Computed values

## parallel bilayer of MgCl2 on H-MoTe2 in AbA CaB stacking, anion positions in capital letters, lowest plane first, strained to remove the lattice mismatch
r²SCAN+rVV10 results
remark: not checked against measurements
energy measured from the AbA BcA registry: 7.27 meV per unit cell
interlayer distance between facing atomic planes: 3.506 Å
dipole potential step (upper vacuum relative to lower vacuum): 161.8 mV
interlayer shear mode (SM) frequency for rigid layers: 14.1 cm^-1
rigid-layer LBM frequency: 32.7 cm^-1
net electron gain of the top layer from the bottom layer: -3.65 ×10¹² cm⁻²